Simulation summary

orthorhombic NiSi (nickel monosilicide) in Pmmn, orthorhombic, (001) facet, thickness t = 9.4 Å by r2SCAN+rVV10 (remark: doubtful: it includes the strain energy of another functional's geometry) → surface energy per unit area 2.3 J/m^2
triclinic GeSbF5 in P1, triclinic, Sb-site Bi (site 1 of 2), 1/4 substitution by HSE06+D3(BJ) → computed widest band gap in the vicinity of the Fermi level 5.496 eV, computed E_LUMO − E_HOMO 5.496 eV
MgSnC2O6 in R-3, Ga substituting for C, 1 in 14 by AK13 → total spin moment m_s of the cell 1 μ_B, maximum site-projected spin moment 0.139 μ_B
rhombohedral NiF3 (nickel trifluoride) in R-3, rhombohedral, (11-20) facet, thickness t = 7.2 Å by HSE → maximum site-projected spin moment 0.952 μ_B